Within PET-MAD-S 1.6 (machine-learned potential), TaNbC2 [No. 6] is found to have a Voigt–Reuss–Hill shear modulus of 127.2 GPa, an aggregate Young's modulus Y (VRH) of 323.4 GPa, a frequency of the highest optical mode at Γ in the computed cell of 597.5 cm-1, a ΔE vs. P2/m order of 1.896 meV atom⁻¹, a Poisson's ratio (Hill) of 0.271 and a polycrystalline longitudinal sound velocity of 6.064 km/s.
GeSiO4 [No. 65] (lattice parameters set to SnSiO4 values) was studied in r2SCAN meta-GGA, where its Voigt–Reuss–Hill shear modulus equals 113.6 GPa, its aggregate Young's modulus Y (VRH) equals 260.1 GPa, its Poisson's ratio (Hill) equals 0.144, its polycrystalline longitudinal sound velocity equals 7.687 km/s and its speed of sound (shear waves, polycrystal) equals 4.955 km/s.
Within PET-MAD-S 1.6 (machine-learned potential), Ba2Ga3Al4Ge [No. 115] is found to have a Voigt–Reuss–Hill shear modulus of 32.95 GPa, an aggregate Young's modulus Y (VRH) of 81.64 GPa, a C11 of 80.64 GPa, a C12 of 38.62 GPa, a C13 of 34.25 GPa and a C33 of 94.28 GPa.
Within PET-MAD-S 1.6 (machine-learned potential), Ga3AlN3P [No. 6] is found to have a Voigt–Reuss–Hill shear modulus of 82.21 GPa, an aggregate Young's modulus Y (VRH) of 209.4 GPa, a Poisson's ratio (Hill) of 0.274, an estimated Vickers hardness (empirical correlation) of 12.41 GPa, a polycrystalline longitudinal sound velocity of 7.317 km/s and a speed of sound (shear waves, polycrystal) of 4.083 km/s.
TaW7 [Immm] was studied in EAM (force field), where its Voigt–Reuss–Hill shear modulus equals 144.0 GPa, its aggregate Young's modulus Y (VRH) equals 371.1 GPa, its Poisson's ratio (Hill) equals 0.288, its polycrystalline longitudinal sound velocity equals 5.054 km/s, its speed of sound (shear waves, polycrystal) equals 2.756 km/s and its θ_D^el equals 362.7 K.
Within SevenNet-l3i5 (machine-learned potential), ScNi6Zn [No. 187] is found to have a Voigt–Reuss–Hill shear modulus of 48.28 GPa, an aggregate Young's modulus Y (VRH) of 132.2 GPa, a C11 of 221.6 GPa, a C12 of 143.6 GPa, a C13 of 123.7 GPa and a C33 of 289.4 GPa.
NaNbS2 [P-6m2] was studied in DFT (PBEsol), where its Voigt–Reuss–Hill shear modulus equals 46.88 GPa, its aggregate Young's modulus Y (VRH) equals 118.2 GPa, its C11 equals 171.2 GPa, its C12 equals 50.78 GPa and its C13 equals 37.05 GPa.
Within PET-MAD-S 1.6 (machine-learned potential), Mg2Cd2HgTe5 [No. 8] is found to have a Voigt–Reuss–Hill shear modulus of 11.61 GPa, an aggregate Young's modulus Y (VRH) of 31.55 GPa, a Poisson's ratio (Hill) of 0.359, a polycrystalline longitudinal sound velocity of 3.142 km/s, a speed of sound (shear waves, polycrystal) of 1.476 km/s and a θ_D^el of 151.7 K.
Within PET-OMat-S (machine-learned potential), Nb4Ru2Mo3 [P-3m1] is found to have a Voigt–Reuss–Hill shear modulus of 88.10 GPa, an aggregate Young's modulus Y (VRH) of 233.8 GPa, a C11 of 338.9 GPa, a C12 of 162.8 GPa, a C13 of 177.9 GPa and a C33 of 312.1 GPa.
Co2PdSe4 [No. 1] (ordered, space group P1) was studied in MACE-MPA-0 (machine-learned potential), where its Voigt–Reuss–Hill shear modulus equals 26.30 GPa, its aggregate Young's modulus Y (VRH) equals 70.65 GPa, its frequency of the highest optical mode at Γ in the computed cell equals 202.3 cm-1, its ΔE vs. C2/m order equals 23.88 meV atom⁻¹, its Poisson's ratio (Hill) equals 0.343 and its polycrystalline longitudinal sound velocity equals 3.914 km/s.
Within SevenNet-0+D3(BJ) (machine-learned potential), Sr2NiSeO6 [I4/m] (remark: not the ground state) is found to have a Voigt–Reuss–Hill shear modulus of 53.71 GPa, an aggregate Young's modulus Y (VRH) of 142.8 GPa, a C11 of 248.2 GPa, a C12 of 83.90 GPa, a C13 of 97.47 GPa and a C33 of 205.2 GPa.
LaRuC2 [No. 76] was studied in PET-OMAD-S (machine-learned potential), where its Voigt–Reuss–Hill shear modulus equals 41.14 GPa, its aggregate Young's modulus Y (VRH) equals 113.8 GPa, its total-energy difference E − E_Cmcm equals 55.60 meV atom⁻¹, its Poisson's ratio (Hill) equals 0.383, its polycrystalline longitudinal sound velocity equals 5.401 km/s and its speed of sound (shear waves, polycrystal) equals 2.354 km/s.